Calculated properties

amorphous InGaZnO4 (cooled at 270 K/ps), In atom (neighbours O at 2.06, 2.09 and 2.19 Å; nearest metal In at 3.02 Å; 2.47 Å from the defect) with the most spin in its sphere at an O vacancy holding one H (charge 0; as H on metal; the missing O was bonded to 2 In and 2 Zn; nearest metals Zn at 1.9 Å, In at 2.0 Å, In at 2.5 Å, Zn at 2.8 Å and In at 3.5 Å)
functional: LAK on r²SCAN geometries
remark: not checked against measurements; a learned potential made the glass; the isotropic part lacks core polarization; this form is never the stable one in HSE06
isotropic ¹¹⁵In hyperfine coupling: 4651 MHz
principal ¹¹⁵In hyperfine value (smallest in size): 4540 MHz
principal ¹¹⁵In hyperfine value (middle in size): 4542 MHz
principal ¹¹⁵In hyperfine value (largest in size): 4870 MHz